{"compound": "H/Cu(111) at a coverage of 4.6 atoms/nm²", "system": "recoil ejection of CuH from the surface, kick along the outward normal to the group CuH as a whole with ligands that it shared with its neighbours, which has 9 Cu-Cu, 1 Cu-H and 2 H-Cu bonds to the surface and whose Cu lies 0.91 Å below the highest atom, 0.66 nm² cell at 0 K, one trajectory after a recoil of 5.276 eV", "method": "r2SCAN molecular dynamics", "net rise of the CuH over the first 13.99 fs [angstrom]": 0.550, "net rise of the CuH over the first 27.17 fs [angstrom]": 1.04, "net rise of the CuH over the first 40.34 fs [angstrom]": 1.50, "net rise of the CuH over the first 57.94 fs [angstrom]": 2.05, "net rise of the CuH over the first 75.54 fs [angstrom]": 2.50, "net rise of the CuH over the first 102.15 fs [angstrom]": 3.02}